niobium metal (Nb), migration of the Si_Nb–V_Nb pair, path: the lowest for long-range travel by PBEsol (remark: an unconfirmed saddle; this method missed its lab check) → migration volume (positive if pressure raises the barrier) 2.3 Å³
Sc substituting for Hf at the 180° domain wall on (100) in ferroelectric orthorhombic (Pca2_1) HfO2, same tetragonal distortion in both domains, no polar-layer offset, q = -1, defect at nonpolar parent coordinates (0, 0, 0), 51 Å² of DW per defect by HSE06 on r²SCAN+rVV10 geometries (remark: not checked against measurements; the fixed cell favours places midway through a step; uncorrected for its images' field, which can attract the wall) → binding energy to the wall (positive if they attract) 0.008 eV